Computed values

Within r2SCAN, rhombohedral Sb in R-3m (at 0.5 GPa) is found to have a computed E_gap of 0.00 eV. Experimentally, Sb (amorphous) at ambient pressure has a band gap of 0.1 eV.

Within PBE, α-lithium gallium oxide in R-3m, #166 is found to have a computed E_gap of 3.78 eV. In the lab, LiGaO2 (orthorhombic, Pna21) shows a band gap of 5.6 eV.

cubic potassium cesium antimonide (CsK2Sb) in Fm-3m, #225 (under 1.5 GPa pressure) was studied in HSE06, where its computed E_gap equals 1.94 eV. When CsK2Sb (Fm-3m) at ambient pressure is measured, the band gap is 1.0 eV.

β-trilithium antimonide was studied in PBEsol+D3, where its computed E_gap equals 0.62 eV. In the lab, it shows a band gap of 1.25 eV (β).